We ran r2SCAN+rVV10 on polar orthorhombic ZrO2 (space group 29) with cation-site Al at 6.25% and compensating O vacancies on 1.56% of the O sublattice (stress-free, single Zr30Al2O63 special quasirandom structure, collective polarization reversal through the Pbcm intermediate with oxygen crossing the cation planes) (remark: not checked against measurements) and found that its switching barrier E_b is 126.6 meV per formula unit, its energy difference between the reversed and initial states at fixed dopant positions is 15.7 meV per formula unit and its P_s along c (ΔP/2) is 73.8 μC/cm2.